{"formula": "Sr2AuGaS4", "sg": "Pmm2", "case": "no spin", "xc": "r2SCAN", "mass per unit volume [g cm⁻³]": 4.49, "cohesive energy [eV atom⁻¹]": 4.20}
{"formula": "L11 CuPt", "xc": "r2SCAN", "mass per unit volume [g cm⁻³]": 15.77, "energy relative to the most stable decomposition products [meV atom⁻¹]": -24, "cohesive energy [eV atom⁻¹]": 4.97, "Fermi-level density of states [per eV per atom]": 0.38, "expt.": "CuPt (hongshiite, R-3m): density = 15.75 g/cm³"}
{"formula": "WTiO5", "sg": "P2_12_12_1, no. 19", "xc": "r2SCAN+rVV10", "mass per unit volume [g cm⁻³]": 6.62, "energy relative to the most stable decomposition products [meV atom⁻¹]": 22, "cohesive energy [eV atom⁻¹]": 6.70}
{"formula": "AlB8", "sg": "P-3m1, no. 164", "xc": "r2SCAN", "mass per unit volume [g cm⁻³]": 2.66, "energy relative to the most stable decomposition products [meV atom⁻¹]": 298, "cohesive energy [eV atom⁻¹]": 5.64, "Fermi-level density of states [per eV per atom]": 0.12}
{"formula": "Sr2Y2CP2", "sg": "I4/mmm", "xc": "r2SCAN+rVV10", "mass per unit volume [g cm⁻³]": 4.10, "energy relative to the most stable decomposition products [meV atom⁻¹]": 55, "cohesive energy [eV atom⁻¹]": 5.00, "Fermi-level density of states [per eV per atom]": 0.04}
{"formula": "L21 Co2MnTi", "xc": "r2SCAN", "mass per unit volume [g cm⁻³]": 7.33, "energy relative to the most stable decomposition products [meV atom⁻¹]": -27, "cohesive energy [eV atom⁻¹]": 4.72, "Fermi-level density of states [per eV per atom]": 0.36}
{"formula": "full-Heusler AlMnCo2", "xc": "r2SCAN", "mass per unit volume [g cm⁻³]": 7.31, "cohesive energy [eV atom⁻¹]": 4.42, "Fermi-level density of states [per eV per atom]": 0.41}
{"formula": "Zr3BN5", "sg": "Pmmm, no. 47", "xc": "r2SCAN", "mass per unit volume [g cm⁻³]": 4.55, "energy relative to the most stable decomposition products [meV atom⁻¹]": 220, "cohesive energy [eV atom⁻¹]": 6.74}
{"formula": "AlO4N", "sg": "F-43m, no. 216", "xc": "r2SCAN", "mass per unit volume [g cm⁻³]": 2.11, "energy relative to the most stable decomposition products [meV atom⁻¹]": 244, "cohesive energy [eV atom⁻¹]": 4.52}
{"formula": "In2PdSe4", "sg": "P-3m1, no. 164", "xc": "r2SCAN+rVV10", "mass per unit volume [g cm⁻³]": 5.88, "energy relative to the most stable decomposition products [meV atom⁻¹]": 67, "cohesive energy [eV atom⁻¹]": 3.46, "Fermi-level density of states [per eV per atom]": 0.29}
{"formula": "Cu2Bi2O5", "sg": "Ibam, no. 72", "xc": "r2SCAN+rVV10", "mass per unit volume [g cm⁻³]": 8.68, "cohesive energy [eV atom⁻¹]": 4.09}
{"formula": "VCr4CuS8", "sg": "F-43m, no. 216", "xc": "r2SCAN", "mass per unit volume [g cm⁻³]": 3.88, "cohesive energy [eV atom⁻¹]": 4.31}
{"formula": "Au3SbSe4", "sg": "Pm-3m, no. 221", "xc": "r2SCAN+rVV10", "mass per unit volume [g cm⁻³]": 10.12, "energy relative to the most stable decomposition products [meV atom⁻¹]": 262, "cohesive energy [eV atom⁻¹]": 3.01, "Fermi-level density of states [per eV per atom]": 0.52}
{"formula": "LaSe2", "sg": "P4/nmm", "xc": "r2SCAN+rVV10", "mass per unit volume [g cm⁻³]": 6.43, "cohesive energy [eV atom⁻¹]": 5.22, "Fermi-level density of states [per eV per atom]": 0.151}
{"formula": "PtPbSe", "sg": "P2_13, no. 198", "xc": "r2SCAN+rVV10", "mass per unit volume [g cm⁻³]": 12.19, "cohesive energy [eV atom⁻¹]": 4.43, "Fermi-level density of states [per eV per atom]": 0.055}
{"formula": "NbCuCO5", "sg": "P-1, no. 2", "xc": "r2SCAN+rVV10", "mass per unit volume [g cm⁻³]": 4.79, "energy relative to the most stable decomposition products [meV atom⁻¹]": 69, "cohesive energy [eV atom⁻¹]": 5.96}
{"formula": "Co3CuO5", "sg": "P3m1, no. 156", "xc": "r2SCAN+U", "mass per unit volume [g cm⁻³]": 5.77, "energy relative to the most stable decomposition products [meV atom⁻¹]": 241, "Fermi-level density of states [per eV per atom]": 0.23}
{"formula": "FeK4Te3", "sg": "Pnma, no. 62", "xc": "r2SCAN", "mass per unit volume [g cm⁻³]": 3.02, "energy relative to the most stable decomposition products [meV atom⁻¹]": 25, "cohesive energy [eV atom⁻¹]": 2.83}
{"formula": "GaMoO4", "sg": "I41md", "xc": "r2SCAN+U", "mass per unit volume [g cm⁻³]": 5.99, "energy relative to the most stable decomposition products [meV atom⁻¹]": 20}
{"formula": "Hg4PoTe3", "sg": "Cm, no. 8", "xc": "r2SCAN+rVV10", "mass per unit volume [g cm⁻³]": 8.43, "cohesive energy [eV atom⁻¹]": 1.74}
{"formula": "SrGe2O5", "sg": "P212121", "xc": "r2SCAN+U", "mass per unit volume [g cm⁻³]": 5.64}
{"formula": "Be4Li2SiP2", "sg": "I4/mmm, no. 139", "xc": "r2SCAN", "mass per unit volume [g cm⁻³]": 2.01, "energy relative to the most stable decomposition products [meV atom⁻¹]": 94, "cohesive energy [eV atom⁻¹]": 3.66}
{"formula": "ErYO2(SeO4)", "sg": "P-1", "xc": "r2SCAN+rVV10", "mass per unit volume [g cm⁻³]": 6.28, "energy relative to the most stable decomposition products [meV atom⁻¹]": -4}
{"formula": "SnRhIn6Cu8O16", "sg": "P-1, no. 2", "xc": "r2SCAN", "mass per unit volume [g cm⁻³]": 6.44, "energy relative to the most stable decomposition products [meV atom⁻¹]": 63, "cohesive energy [eV atom⁻¹]": 4.34, "Fermi-level density of states [per eV per atom]": 0.03}